tetragonal magnesium iridium tin boride Mg2Ir5SnB2 (P4/mbm, no. 127) by r2SCAN → Ir 5d PDOS per atom integrated over occupied states 8.1, occupied Ir 5d band center relative to the Fermi level -3.43 eV, Sn 5s PDOS per atom integrated over occupied states 1.3, occupied Sn 5s band center relative to the Fermi level -9.33 eV, Sn 5p PDOS per atom integrated over occupied states 2.9, occupied Sn 5p band center relative to the Fermi level -4.98 eV
tetragonal Ca-Cu-Ga compound CaCuGa5 (P4/mmm, no. 123) by r2SCAN → Cu 3d PDOS per atom integrated over occupied states 9.6, occupied Cu 3d band center relative to the Fermi level -4.07 eV, Ga 4s PDOS per atom integrated over occupied states 1.3, occupied Ga 4s band center relative to the Fermi level -6.07 eV, Ga 4p PDOS per atom integrated over occupied states 2.1, occupied Ga 4p band center relative to the Fermi level -3.47 eV
Mg2In3Ga4 (C2/c) by r2SCAN → Ga 4p PDOS per atom integrated over occupied states 2.1, occupied Ga 4p band center relative to the Fermi level -3.48 eV
monoclinic EuHfO3Cl (C2/m, no. 12) by r2SCAN → O 2p PDOS per atom integrated over occupied states 4.9, band center ε_2p − E_VBM of occupied O states -2.08 eV, Cl 3p PDOS per atom integrated over occupied states 5.4, band center ε_3p − E_VBM of occupied Cl states -1.87 eV
C5H9BCl3CuNO3 (Cc) by r2SCAN+rVV10 → B 2p PDOS per atom integrated over occupied states 1.3, band center ε_2p − E_VBM of occupied B states -5.45 eV, C 2p PDOS per atom integrated over occupied states 2.8, band center ε_2p − E_VBM of occupied C states -5.54 eV, O 2p PDOS per atom integrated over occupied states 5.0, band center ε_2p − E_VBM of occupied O states -4.96 eV
monoclinic palladium bismuth selenide Pd7Bi2Se2 (C2/m, no. 12) by r2SCAN → Se 4p PDOS per atom integrated over occupied states 4.3, occupied Se 4p band center relative to the Fermi level -4.51 eV
cubic Na6O(SO4)2 (Fm-3m, no. 225) by r2SCAN → S 3p PDOS per atom integrated over occupied states 1.2, band center ε_3p − E_VBM of occupied S states -7.77 eV, O 2p PDOS per atom integrated over occupied states 5.0, band center ε_2p − E_VBM of occupied O states -4.04 eV
rhombohedral strontium gallium nitride Sr3GaN3 (R3m, no. 160) by r2SCAN → Ga 4s PDOS per atom integrated over occupied states 0.9, band center ε_4s − E_VBM of occupied Ga states -6.80 eV, Ga 4p PDOS per atom integrated over occupied states 1.5, band center ε_4p − E_VBM of occupied Ga states -3.92 eV, N 2p PDOS per atom integrated over occupied states 4.6, band center ε_2p − E_VBM of occupied N states -0.93 eV
tetragonal Fe-Ir-Ga compound Fe4Ir5Ga (P4/mmm, no. 123) by r2SCAN → Fe 3d PDOS per atom integrated over occupied states 6.4, occupied Fe 3d band center relative to the Fermi level -4.30 eV, Ir 5d PDOS per atom integrated over occupied states 8.1, occupied Ir 5d band center relative to the Fermi level -3.81 eV, Ga 4s PDOS per atom integrated over occupied states 1.0, occupied Ga 4s band center relative to the Fermi level -8.73 eV
rhombohedral palladium lead selenide Pd3Pb2Se2 (R-3m, no. 166) by r2SCAN → Pd 4d PDOS per atom integrated over occupied states 9.2, occupied Pd 4d band center relative to the Fermi level -2.88 eV, Pb 6s PDOS per atom integrated over occupied states 1.8, occupied Pb 6s band center relative to the Fermi level -8.19 eV, Pb 6p PDOS per atom integrated over occupied states 1.9, occupied Pb 6p band center relative to the Fermi level -3.31 eV
monoclinic Mg-Cu-Ga compound Mg3CuGa3 (C2/m, no. 12) by r2SCAN → Cu 3d PDOS per atom integrated over occupied states 9.7, occupied Cu 3d band center relative to the Fermi level -3.66 eV, Ga 4s PDOS per atom integrated over occupied states 1.4, occupied Ga 4s band center relative to the Fermi level -6.43 eV, Ga 4p PDOS per atom integrated over occupied states 3.0, occupied Ga 4p band center relative to the Fermi level -2.87 eV
C6H11I3N2 (P-1) by r2SCAN+rVV10 → C 2p PDOS per atom integrated over occupied states 2.9, band center ε_2p − E_VBM of occupied C states -5.63 eV, H 1s PDOS per atom integrated over occupied states 0.7, band center ε_1s − E_VBM of occupied H states -6.01 eV, N 2p PDOS per atom integrated over occupied states 2.9, band center ε_2p − E_VBM of occupied N states -6.33 eV
Sc10C3Sb4 (I4/mmm) by r2SCAN → Sb 5p PDOS per atom integrated over occupied states 4.0, occupied Sb 5p band center relative to the Fermi level -3.71 eV
rhombohedral barium actinium indium sulfide Ba3AcInS6 (R-3c, no. 167) by r2SCAN+rVV10 → Ba 5p PDOS per atom integrated over occupied states 6.0, band center ε_5p − E_VBM of occupied Ba states -11.76 eV, In 5s PDOS per atom integrated over occupied states 0.9, band center ε_5s − E_VBM of occupied In states -5.68 eV, In 5p PDOS per atom integrated over occupied states 1.6, Ac 6d PDOS per atom integrated over occupied states 1.9
orthorhombic LaNb2O6Cl (Pnma, no. 62) by r2SCAN → O 2p PDOS per atom integrated over occupied states 4.8, band center ε_2p − E_VBM of occupied O states -2.11 eV, Cl 3p PDOS per atom integrated over occupied states 5.4, band center ε_3p − E_VBM of occupied Cl states -0.96 eV
monoclinic C2H6KO6P (P2_1/c, no. 14) by r2SCAN+rVV10 → K 3p PDOS per atom integrated over occupied states 6.0, band center ε_3p − E_VBM of occupied K states -10.51 eV, H 1s PDOS per atom integrated over occupied states 0.5, band center ε_1s − E_VBM of occupied H states -5.76 eV, C 2p PDOS per atom integrated over occupied states 2.5, band center ε_2p − E_VBM of occupied C states -4.48 eV
orthorhombic bismuth palladium oxide Bi2PdO5 (Pnma, no. 62) by r2SCAN → O 2p PDOS per atom integrated over occupied states 4.9, band center ε_2p − E_VBM of occupied O states -3.00 eV
tetragonal Ca-Y-In compound Ca4YIn5 (P4/mmm, no. 123) by r2SCAN → Y 4d PDOS per atom integrated over occupied states 2.1, occupied Y 4d band center relative to the Fermi level -2.00 eV, In 5s PDOS per atom integrated over occupied states 1.5, occupied In 5s band center relative to the Fermi level -5.41 eV, In 5p PDOS per atom integrated over occupied states 2.6, occupied In 5p band center relative to the Fermi level -1.71 eV
tetragonal Mg-Rh-Sn compound Mg4Rh5Sn (P4/mmm, no. 123) by r2SCAN → Rh 4d PDOS per atom integrated over occupied states 8.8, occupied Rh 4d band center relative to the Fermi level -2.06 eV, Sn 5s PDOS per atom integrated over occupied states 1.2, occupied Sn 5s band center relative to the Fermi level -8.92 eV, Sn 5p PDOS per atom integrated over occupied states 2.6, occupied Sn 5p band center relative to the Fermi level -4.56 eV
tetragonal Ag-Zn-Ga compound Ag2Zn5Ga (I4mm, no. 107) by r2SCAN → Ga 4p PDOS per atom integrated over occupied states 3.4, occupied Ga 4p band center relative to the Fermi level -4.13 eV
orthorhombic La-Pd-Ga compound La2Pd5Ga5 (Pmmm, no. 47) by r2SCAN → Ga 4s PDOS per atom integrated over occupied states 1.1, occupied Ga 4s band center relative to the Fermi level -6.75 eV, Ga 4p PDOS per atom integrated over occupied states 2.2, occupied Ga 4p band center relative to the Fermi level -3.19 eV
orthorhombic barium palladium silicide BaPd5Si3 (Cmcm, no. 63) by r2SCAN → Ba 5p PDOS per atom integrated over occupied states 6.0, occupied Ba 5p band center relative to the Fermi level -13.33 eV, Pd 4d PDOS per atom integrated over occupied states 9.3, occupied Pd 4d band center relative to the Fermi level -3.60 eV, Si 3p PDOS per atom integrated over occupied states 2.9, occupied Si 3p band center relative to the Fermi level -3.55 eV
BaIn2ThCl8 (Pmmm) by r2SCAN+rVV10 → Ba 5p PDOS per atom integrated over occupied states 6.0, band center ε_5p − E_VBM of occupied Ba states -12.08 eV, In 5s PDOS per atom integrated over occupied states 1.9, band center ε_5s − E_VBM of occupied In states -1.94 eV, In 5p PDOS per atom integrated over occupied states 0.7, Th 6d PDOS per atom integrated over occupied states 1.9
Ba2ScMoO6 (P42/mnm) by r2SCAN+U → O 2p PDOS per atom integrated over occupied states 5.0, band center ε_2p − E_VBM of occupied O states -3.46 eV